Task: estimate the PET-MAD (a learned potential) result for Si diffusion via the O–Si⁴⁺–O path at the +0.7%-strained SiO2/Si(001) interface (model A, hop around site 19, ∠Si–O–Si = 144° and 155°).
Answer: ΔE of the hop 1.00 eV